## chromium adatom on free-standing monolayer hexagonal BN
r2SCAN+rVV10 + SOC results
remark: such values missed their lab check
transition level above valence band (+1/0): 1.09 eV
transition level relative to the vacuum level (+1/0): -4.95 eV

## 4H-CSi, barium dopant on a carbon site, substitutional site 2b, coordination number 4 with Si ligands, mean bond length at the site 1.88 Å
DFT-HSE06 results
remark: a charge may not be stable; the host's gap may be too narrow
transition level above valence band (+4/+3): 0.62 eV
transition level below conduction band (+4/+3): 2.52 eV
transition level above valence band (+2/+1): 1.85 eV
transition level below conduction band (+2/+1): 1.29 eV
transition level above valence band (+1/0): 2.01 eV
transition level below conduction band (+1/0): 1.13 eV

## orthorhombic O₃PbZr, tin dopant on a lead site, 4g Wyckoff position, first coordination shell of 4 oxygen atoms at an average distance of 2.50 Å
DFT-HSE06 results
remark: the host's gap is unsure
transition level above valence band (+2/0): 1.40 eV
transition level below conduction band (+2/0): 2.49 eV

## an adatom of Cl on free-standing monolayer arsenene (buckled honeycomb)
rev-vdW-DF2 results
remark: such values missed their lab check
transition level above valence band (+1/0): 0.24 eV
transition level below conduction band (+1/0): 1.33 eV
transition level relative to the vacuum level (+1/0): -5.25 eV
transition level above valence band (0/-1): 0.71 eV
transition level below conduction band (0/-1): 0.85 eV
transition level relative to the vacuum level (0/-1): -4.78 eV

## quartz (O₂Si) [P3₂21, No. 154], interstitial hydrogen adjacent to a boron dopant on a silicon site, most stable configuration of each charge state
DD-r2SCAN results
remark: not checked against measurements
transition level above valence band (+1/0): 1.75 eV
pressure coefficient of the transition level's height above the valence band (+1/0): 55 meV/GPa
pressure coefficient of the transition level's depth below the conduction band (+1/0): 74 meV/GPa

## S on W's site in free-standing monolayer 2H-WS2
DFT-HSE06 results
remark: such values missed their lab check
transition level above valence band (+1/0): 0.23 eV
transition level below conduction band (+1/0): 2.13 eV
transition level relative to the vacuum level (+1/0): -5.88 eV
transition level above valence band (0/-1): 1.62 eV
transition level below conduction band (0/-1): 0.74 eV
transition level relative to the vacuum level (0/-1): -4.49 eV

## interstitial boron within the layer of free-standing single-layer 2H-MoSe₂
r2SCAN+rVV10 results
remark: such values missed their lab check
transition level above valence band (+1/0): 0.54 eV
transition level below conduction band (+1/0): 1.03 eV
transition level relative to the vacuum level (+1/0): -5.04 eV
transition level above valence band (0/-1): 1.15 eV
transition level below conduction band (0/-1): 0.42 eV
transition level relative to the vacuum level (0/-1): -4.43 eV

## Si-I, lattice vacancy adjacent to substitutional nitrogen, most stable configuration of each charge state
DFT-r2SCAN results
remark: the spin is unsure
transition level above valence band (0/-1): 0.57 eV
pressure coefficient of the transition level's height above the valence band (0/-1): -45 meV/GPa
pressure coefficient of the transition level's depth below the conduction band (0/-1): 27 meV/GPa

## alpha-AlF3 [R-3c], interstitial Cl
r2SCAN with HSE06 band edges results
remark: a lower state may be missing; an unsure finite-size correction; the carriers may be the host's own; a charge may not be stable; the host's gap may be too narrow; the guest may have taken a host atom's site
transition level above valence band (+3/+2): 0.95 eV
transition level below conduction band (+3/+2): 9.56 eV

## GaInO₄Zn [P2/m, No. 10], zinc-on-gallium antisite defect adjacent to a tin dopant on a gallium site, ordered-cation model, ground-state structure for each q
HSEsol results
remark: not checked against measurements
transition level above valence band (+1/0): 0.11 eV
pressure coefficient of the transition level's height above the valence band (+1/0): -16 meV/GPa
pressure coefficient of the transition level's depth below the conduction band (+1/0): 38 meV/GPa

## HfO2 [Pca21], vacancy of O, on the O site with 4 Hf neighbours at a mean 2.18 Å, net spin 1 μB at charge +1 and 0 μB at charge 0, in a metastable form at charge +1
DD-r2SCAN results
transition level above valence band (+1/0): 4.33 eV
transition level below conduction band (+1/0): 2.55 eV

## baddeleyite (O₂Zr), interstitial arsenic
r2SCAN with HSE06 band edges results
remark: a lower state may be missing; an unsure finite-size correction; the host's gap may be too narrow
transition level above valence band (+5/+3): 1.31 eV
transition level below conduction band (+5/+3): 3.90 eV

## beta-N₄Si₃ [P6₃/m, No. 176], lanthanum dopant on a silicon site
r2SCAN with HSE06 band edges results
remark: less sure for a partly filled d or f shell; the host's gap may be too narrow; this method missed its lab check
transition level above valence band (0/-1): 1.99 eV
transition level below conduction band (0/-1): 3.78 eV

## vacancy of Pd in free-standing monolayer PdSe2 (pentagonal)
r2SCAN+rVV10 + SOC results
remark: such values missed their lab check
transition level above valence band (-1/-2): 2.13 eV
transition level below conduction band (-1/-2): -0.53 eV
transition level relative to the vacuum level (-1/-2): -3.48 eV

## AlSb [F-43m, No. 216], interstitial carbon
DFT-HSE06 results
remark: a lower state may be missing; spin-orbit coupling matters here, and is left out; a charge may not be stable; this method missed its lab check
transition level above valence band (0/-1): 1.00 eV
transition level below conduction band (0/-1): 0.75 eV
transition level above valence band (-1/-2): 1.16 eV
transition level below conduction band (-1/-2): 0.59 eV

## HfO₄Zr [Cmmm, No. 65], yttrium dopant on a zirconium site
DFT-HSE06 results
remark: a lower state may be missing; the host's gap may be too narrow; not checked against measurements
transition level above valence band (+1/-1): 0.33 eV
transition level below conduction band (+1/-1): 4.99 eV